Computed values

LaPtPdIn [P6̄m2], Ag on the Pt site (AgPt), 1 out of 8 by WC → D(E) averaged from about 0.4 eV below to about 0.4 eV above E_F 0.509 states/eV per atom
MgCu6Al [P-6m2], neutral Al-on-Cu antisite (site 1 of 2), 24-atom cell by HSE06 (remark: doubtful) → D(E) averaged from about 0.4 eV below to about 0.4 eV above E_F 0.268 states/eV per atom
Mo₄GaGeC₂ [P6̄m2], Si on the Ge site (SiGe), 1 out of 4 by r2SCAN → D(E) averaged from about 0.4 eV below to about 0.4 eV above E_F 0.540 states/eV per atom
AgGa₆Sn [P4/mmm], Au on the Ag site (AuAg), 1 out of 4 by r2SCAN → D(E) averaged from about 0.4 eV below to about 0.4 eV above E_F 0.347 states/eV per atom
SnAg [P6₃/mmc] by r²SCAN-L → D(E) averaged from about 0.4 eV below to about 0.4 eV above E_F 0.391 states/eV per atom
TiCoSn [P63/mmc] by AM05 → D(E) averaged from about 0.4 eV below to about 0.4 eV above E_F 0.920 states/eV per atom
Zn7Ga3 [P-1] by r2SCAN → D(E) averaged from about 0.4 eV below to about 0.4 eV above E_F 0.239 states/eV per atom
Ca₈BiSb₅ [I4̄] by SCAN → D(E) averaged from about 0.4 eV below to about 0.4 eV above E_F 0.584 states/eV per atom
Ta₅B₂P [Fmmm] by HSE06 → D(E) averaged from about 0.4 eV below to about 0.4 eV above E_F 0.165 states/eV per atom
Zr₂VFe₃ [R3̄m], Na on the Zr site (Na_Zr), 1 out of 8 by r²SCAN+rVV10 (remark: doubtful) → D(E) averaged from about 0.4 eV below to about 0.4 eV above E_F 0.734 states/eV per atom, spin polarization around the Fermi energy 12.35 %, total spin magnetic moment of the cell 14.01 μB, highest spin moment of any atom 2.468 μB
Ti3Cr2Si3 [P63/mcm], neutral H interstitial, 32-atom cell by PBEsol (remark: doubtful: the average over energy may be far from the value at the Fermi level itself, and can even change the other way) → D(E) averaged from about 0.4 eV below to about 0.4 eV above E_F 0.799 states/eV per atom
MoPtNi₂ [I4/mmm], neutral vacant Pt site (VPt), 32 atoms/cell by PBEsol → D(E) averaged from about 0.4 eV below to about 0.4 eV above E_F 0.897 states/eV per atom
WMoSi₃C₅ [R3m], Ge on the C site (GeC) (next to 1 Mo and 3 Si), 1 out of 20 by r2SCAN (remark: doubtful: the average over energy may be far from the value at the Fermi level itself, and can even change the other way) → D(E) averaged from about 0.4 eV below to about 0.4 eV above E_F 0.361 states/eV per atom
BaSrMg₄ [F4̄3m], neutral Sr self-interstitial (Srᵢ), 24 atoms/cell by SCAN+rVV10 → D(E) averaged from about 0.4 eV below to about 0.4 eV above E_F 0.739 states/eV per atom
TaPd₂ [Immm], vanadium on the Pd site, 1 out of 18 by PBEsol → D(E) averaged from about 0.4 eV below to about 0.4 eV above E_F 0.687 states/eV per atom, spin polarization around the Fermi energy 2.01 %, total spin magnetic moment of the cell 1.61 μB, highest spin moment of any atom 1.232 μB
La4Sn3 [I-43d] by HSE06 → D(E) averaged from about 0.4 eV below to about 0.4 eV above E_F 0.397 states/eV per atom